Simulation summary

formula, symmetry, case, theory, remark, result
Mn3Pd12Ga, P4/mmm, -, r²SCAN, -, volume 14.8 Å³ per atom
In2TeS2, I41md, -, an optimally tuned hybrid with spin-orbit coupling, -, theoretical band gap 3.00 eV
Bi24NbSb7S48, P1, -, r2SCAN+rVV10, -, formation energy -0.40 eV per atom
Ba3La2O6, P-3m1, (01-13) surface, r²SCAN, -, surface energy 0.52 J/m²
BaPdIn, Pbcm, -, r²SCAN, -, net magnetic moment 0.00 μB per atom
Zr3InN, Cmcm, dilute Li impurity, LDA, -, heat of solution of Li 0.77 eV; heat of solution of Li at saturation 0.85 eV; change of volume by one atom of Li -3.8 Å³
monoclinic HfO2, P21/c, interstitial P, "r2SCAN, against HSE06's band edges", -, "defect's donor level, below the conduction-band bottom 1.63 eV; defect's acceptor level, above the valence-band top 4.05 eV; defect's deepest level, from the nearer band edge 2.73 eV"
Co4Ni15Ge, P4/mmm, -, r²SCAN, -, density 9.19 g/cm³; energy above competing phases 30 meV/atom; cohesive energy 4.66 eV/atom; states at Fermi level 0.99 per eV per atom
beta-GaS, P63/mmc, interstitial H, "the study of a defect (r2SCAN+rVV10, against HSE06's band edges)", -, "defect's formation energy in mid-gap, under the growth that favours it 1.98 eV"
Ni5SiP, P63cm, -, r²SCAN, -, formation energy -0.46 eV per atom
HoTeI, Pmmn, -, HSE06, 4f levels left out, theoretical least direct gap 2.06 eV
CaRh, Pm-3m, -, r²SCAN, -, density 6.09 g/cm³; energy above competing phases 134 meV/atom; cohesive energy 4.03 eV/atom; states at Fermi level 0.53 per eV per atom
LiNiIrF6, P42nm, -, r2SCAN+U, -, density 6.15 g/cm³; energy above competing phases 19 meV/atom
SiNCl, Pca21, (0 1 0) surface, r²SCAN, -, ionization potential 7.72 eV
ScCu2Al, Fm-3m, -, r²SCAN, -, bulk modulus 119 GPa
Ba6Ag5, Immm, neutral barium vacancy (VBa), r²SCAN, -, change of the net moment by a vacancy 0.00 μB
ZrMn2, P63/mmc, "double counting: fixed, kelvin: 600", r2SCAN+DMFT at 600 K with a fixed double counting, -, "magnetic ions' share of the states at the poorer edge of the gap by DMFT, taken as 0 if there is no gap or a wide band sets it 0.00 %"
Y24Al7OsO48, Cm, -, HSE06, -, theoretical band gap 1.98 eV
PdCd8Zn7Si16P32, I-4, -, r²SCAN, -, formation energy -0.32 eV per atom
Cu2GaAlS4, I-4, (1 0 0) surface, r²SCAN, -, surface energy 0.99 J/m²
Ca7TiSn4Se16, C2/m, -, HSEsol, -, formation energy -1.36 eV per atom
ZrCuGe, Pnma, -, r²SCAN, -, density 7.81 g/cm³; energy above competing phases 5 meV/atom; cohesive energy 5.13 eV/atom; states at Fermi level 0.40 per eV per atom
Li3Ag2, P4/mmm, (001) surface, "RPA, on RPBE's structures", -, adsorption energy of CO in the RPA -0.82 eV
Y2SiTe, R-3m, -, r2SCAN+rVV10, -, bulk modulus 65 GPa